{"formula": "Mo₂GaC MAX phase", "xc": "r2SCAN meta-GGA", "remark": "metallic, and in good metals electrons carry most of the heat", "Wiedemann–Franz electronic thermal conductivity at 300 K [W/m-K]": 23, "Pugh's ratio B/G": 2.01, "speed of sound (longitudinal) [km s⁻¹]": 6.29, "transverse acoustic velocity [km s⁻¹]": 3.44, "mean sound speed [km s⁻¹]": 3.83, "θ_Debye [K]": 482, "minimum lattice thermal conductivity [W/m-K]": 1.3}
{"formula": "tetragonal VMo₂", "sg": "I4/mmm, no. 139", "xc": "r2SCAN meta-GGA", "remark": "metallic, and in good metals electrons carry most of the heat", "Wiedemann–Franz electronic thermal conductivity at 300 K [W/m-K]": 150, "Pugh's ratio B/G": 2.42, "speed of sound (longitudinal) [km s⁻¹]": 6.52, "transverse acoustic velocity [km s⁻¹]": 3.36, "mean sound speed [km s⁻¹]": 3.76, "θ_Debye [K]": 457, "minimum lattice thermal conductivity [W/m-K]": 1.2}
{"formula": "tetragonal TaPd₆Sb", "sg": "P4/mmm, no. 123", "xc": "r2SCAN meta-GGA", "remark": "metallic, and in good metals electrons carry most of the heat", "Wiedemann–Franz electronic thermal conductivity at 300 K [W/m-K]": 21, "Pugh's ratio B/G": 3.14, "speed of sound (longitudinal) [km s⁻¹]": 4.54, "transverse acoustic velocity [km s⁻¹]": 2.15, "mean sound speed [km s⁻¹]": 2.42, "θ_Debye [K]": 287, "minimum lattice thermal conductivity [W/m-K]": 0.78}
{"formula": "CsCl-type LuCd", "sg": "Pm-3m", "xc": "r2SCAN meta-GGA", "remark": "metallic, and in good metals electrons carry most of the heat", "Wiedemann–Franz electronic thermal conductivity at 300 K [W/m-K]": 47, "Pugh's ratio B/G": 2.02, "speed of sound (longitudinal) [km s⁻¹]": 3.40, "transverse acoustic velocity [km s⁻¹]": 1.85, "mean sound speed [km s⁻¹]": 2.07, "θ_Debye [K]": 213, "minimum lattice thermal conductivity [W/m-K]": 0.47}
{"formula": "tetragonal Zr₂PdSb₃", "sg": "P4̄m2, no. 115", "xc": "r2SCAN meta-GGA", "remark": "metallic, and in good metals electrons carry most of the heat", "Wiedemann–Franz electronic thermal conductivity at 300 K [W/m-K]": 19, "Pugh's ratio B/G": 2.78, "speed of sound (longitudinal) [km s⁻¹]": 4.42, "transverse acoustic velocity [km s⁻¹]": 2.18, "mean sound speed [km s⁻¹]": 2.45, "θ_Debye [K]": 258, "minimum lattice thermal conductivity [W/m-K]": 0.61}
{"formula": "rhombohedral Hf₂PSe₂", "sg": "R3̄m, no. 166", "xc": "r²SCAN+rVV10", "remark": "metallic, and in good metals electrons carry most of the heat", "charge-carrier thermal conductivity LσT at 300 K calculated with r²SCAN [W/m-K]": 14, "Pugh's ratio B/G": 1.53, "speed of sound (longitudinal) [km s⁻¹]": 3.39, "transverse acoustic velocity [km s⁻¹]": 2.00, "mean sound speed [km s⁻¹]": 2.22, "θ_Debye [K]": 236, "minimum lattice thermal conductivity [W/m-K]": 0.53}
{"formula": "tetragonal CaB₄", "sg": "P4/mbm, no. 127", "xc": "r2SCAN meta-GGA", "remark": "metallic, and in good metals electrons carry most of the heat", "Wiedemann–Franz electronic thermal conductivity at 300 K [W/m-K]": 29, "Pugh's ratio B/G": 1.22, "speed of sound (longitudinal) [km s⁻¹]": 10.8, "transverse acoustic velocity [km s⁻¹]": 6.78, "mean sound speed [km s⁻¹]": 7.47, "θ_Debye [K]": 1017, "minimum lattice thermal conductivity [W/m-K]": 2.8}
{"formula": "cubic MgAg₂In", "sg": "Fm3̄m, no. 225", "xc": "r2SCAN meta-GGA", "remark": "metallic, and in good metals electrons carry most of the heat", "Wiedemann–Franz electronic thermal conductivity at 300 K [W/m-K]": 120, "Pugh's ratio B/G": 3.09, "speed of sound (longitudinal) [km s⁻¹]": 3.82, "transverse acoustic velocity [km s⁻¹]": 1.82, "mean sound speed [km s⁻¹]": 2.04, "θ_Debye [K]": 229, "minimum lattice thermal conductivity [W/m-K]": 0.59}